First-principles data

AsCl<sub>3</sub> (#19) by r2SCAN+rVV10 => E<sub>form</sub> -0.91 eV per atom
BaCdAs2O7 (P-1) by r2SCAN => E<sub>form</sub> -1.87 eV per atom